Simulation summary

Formula & Space group & Case & Functional & Result \\
\hline
TlHfSe2Cl & P21/m & - & DFT-PBEsol & volume 28 Å³/atom \\
Ca2Pd6Sn & P-3 & neutral oxygen interstitial, 27-atom supercell, referenced to the pure elements & DFT (r2SCAN) & defect formation energy -1.5 eV \\